one-shot HSE06 on r2SCAN+rVV10 orbitals and geometries run on free-standing (100) slab of polar orthorhombic (Pca21) HfO2 with 6 cation layers, polar axis [001], bare (1×2) slab, 2 Gd on Hf sites and 1 oxygen vacancy per 51 Å², dopants in the topmost cation layer (remark: the same calculation in r2SCAN+rVV10 missed its lab check; the doped film is only metastable; the doped film is only metastable with the dopants in the middle) finished: dopant segregation energy ΔE_seg from the slab centre (negative when favoured) = -0.622 eV per Gd